DFT results

## NaC6 [Immm], (001) face
r²SCAN results
work function: 2.73 eV

## Ca6Ta7N14 [R-3], (3-1-24) surface
r²SCAN results
work function: 2.03 eV

## AlB2-type LuB2 [P6/mmm], (10-11) surface
r²SCAN results
work function: 3.56 eV

## FeSb2 (iron diantimonide) [Pnnm], (101) face, without spin polarization
GGA-PBEsol results
work function: 4.60 eV

## Ca3Bi2Sc3Se4 [P-3m1], (01-14) face
r2SCAN+rVV10 results
work function: 3.08 eV

## W2B (tungsten hemiboride) [I4/mcm], (103) face
r²SCAN results
work function: 4.67 eV

## PtSi2P2 [C2/c], (131) face
r²SCAN results
work function: 5.06 eV